Simulation summary

At the rVV10 level, monoclinic SrOBr (C2/m) (remark: doubtful) shows a directionally averaged hole effective mass (harmonic mean) of 2.196 m₀. According to r²SCAN, Y2Si2S7 (C2/m) has a directionally averaged hole effective mass (harmonic mean) of 0.973 m₀. At the r²SCAN level, orthorhombic Ga₂BiSbO₈ (Immm) shows a directionally averaged hole effective mass (harmonic mean) of 1.367 m₀. According to TASK, trigonal CrCdAlF₆ (P312) has a directionally averaged hole effective mass (harmonic mean) of 1.728 m₀ and a highest spin moment of any atom of 3.045 μ_B. At the vdW-DF2 level, CsAgSi2 (P42/mmc) shows a directionally averaged hole effective mass (harmonic mean) of 0.779 m₀ and a max. Γ phonon freq. (computed cell) of 662.7 cm-1. According to DFT-LDA, rhombohedral PbBi₂SnO₆ (R3) has a directionally averaged hole effective mass (harmonic mean) of 1.377 m₀. According to GGA-PBEsol, In5Al2As4P3 (R3m) (remark: doubtful: the gap is so narrow that the bands may be inverted) has a directionally averaged hole effective mass (harmonic mean) of 0.091 m₀. At the PBEsol+D3(BJ) level, rhombohedral ZnAlAsSe (R3m) shows a directionally averaged hole effective mass (harmonic mean) of 0.246 m₀, a Voigt–Reuss–Hill shear modulus of 32.20 GPa, a Young's modulus (Voigt–Reuss–Hill average) of 83.72 GPa, a second-order elastic constant C11 of 120.3 GPa and a second-order elastic constant C12 of 48.86 GPa. At the r²SCAN level, trigonal RbCdGaBr₆ (P312) (remark: doubtful) shows a directionally averaged hole effective mass (harmonic mean) of 2.046 m₀. At the revTPSS level, monoclinic Ag₂B₂STe₂Se (C2) shows a directionally averaged hole effective mass (harmonic mean) of 0.414 m₀. At the r²SCAN level, tetragonal NaBO₂ (I4̄2d) (remark: doubtful) shows a directionally averaged hole effective mass (harmonic mean) of 1.703 m₀. At the GGA-PBEsol level, monoclinic KInSTe (Cc) shows a directionally averaged hole effective mass (harmonic mean) of 0.622 m₀, a Voigt–Reuss–Hill shear modulus of 7.30 GPa, a Young's modulus (Voigt–Reuss–Hill average) of 19.43 GPa, a VRH Poisson's ratio of 0.331 and a longitudinal wave velocity of the polycrystalline aggregate of 2.723 km s⁻¹. At the r²SCAN level, TiSi3C4 (P-4m2) shows a directionally averaged hole effective mass (harmonic mean) of 0.639 m₀. According to r2SCAN+rVV10, monoclinic ordered Ba₀.₅Ca₀.₅S₂ (P2/c) has a directionally averaged hole effective mass (harmonic mean) of 0.697 m₀. According to vdW-DF2, Y4Sc2WO12 (P1) (remark: doubtful) has a directionally averaged hole effective mass (harmonic mean) of 3.587 m₀. According to r²SCAN, rhombohedral ScGa₂AlN₄ (R3̄m) has a directionally averaged hole effective mass (harmonic mean) of 0.700 m₀. At the r2SCAN+D4 level, Al4AsSb3 (Pmm2) (remark: doubtful) shows a directionally averaged hole effective mass (harmonic mean) of 0.225 m₀. According to mBEEF, Nb2Os3Sn2 (R3m) (remark: doubtful: the gap is so narrow that the bands may be inverted) has a directionally averaged hole effective mass (harmonic mean) of 0.437 m₀. According to GGA-PBEsol, cubic CsRbTe (F4̄3m) (remark: doubtful) has a directionally averaged hole effective mass (harmonic mean) of 1.919 m₀. At the HSE level, rhombohedral MgSc₂HfO₆ (R3) (remark: doubtful) shows a directionally averaged hole effective mass (harmonic mean) of 1.314 m₀. At the AM05 level, rhombohedral KLi₂Sb (R3̄m) shows a directionally averaged hole effective mass (harmonic mean) of 0.296 m₀. At the GGA-PBEsol level, tetragonal K₂Rb₂SSe (P4mm) (remark: doubtful) shows a directionally averaged hole effective mass (harmonic mean) of 1.853 m₀. According to r2SCAN+rVV10, orthorhombic CdIn₂SiAs₂P₂ (Fmm2) has a directionally averaged hole effective mass (harmonic mean) of 0.216 m₀ and an enthalpy of mixing ΔH_mix from the I4̄2m end members CdIn₂SiAs₄ and CdIn₂SiP₄ of 5.732 meV atom⁻¹. According to r²SCAN, tetragonal Sr₂ZnO₂ClBr (I4mm) has a directionally averaged hole effective mass (harmonic mean) of 0.731 m₀. At the r²SCAN level, cubic MgNbOsGa (F4̄3m) shows a directionally averaged hole effective mass (harmonic mean) of 0.451 m₀. At the r2SCAN+rVV10 level, monoclinic Rb₂CaThO₄ (P2/m) shows a directionally averaged hole effective mass (harmonic mean) of 1.401 m₀. According to r2SCAN+D3(BJ), monoclinic Bi₂Sb₂S₂TeSe₃ (Cm) has a directionally averaged hole effective mass (harmonic mean) of 0.576 m₀, a max. Γ phonon freq. (computed cell) of 239.4 cm-1 and an enthalpy of mixing ΔH_mix from the Cm end members BiSbSTe₂ and BiSbSSe₂ of -6.937 meV atom⁻¹. At the GGA-PBEsol level, Cs2GeClBr5 (I4mm) (remark: doubtful) shows a directionally averaged hole effective mass (harmonic mean) of 1.118 m₀. According to GGA-PBEsol, tetragonal Mg₄Zn₃O₇ (I4/mmm) (remark: doubtful: two programs disagree under PBEsol) has a directionally averaged hole effective mass (harmonic mean) of 1.181 m₀. According to r²SCAN, rhombohedral SrMgCdAs₂O₈ (R3) (remark: doubtful) has a directionally averaged hole effective mass (harmonic mean) of 3.891 m₀. According to r2SCAN+rVV10, triclinic PbMg₂CdTeSSe₂ (P1) has a directionally averaged hole effective mass (harmonic mean) of 0.630 m₀. At the DFT-LDA level, cubic ordered Ge₀.₁₂₅Si₀.₈₇₅C (F4̄3m) shows a directionally averaged hole effective mass (harmonic mean) of 0.524 m₀.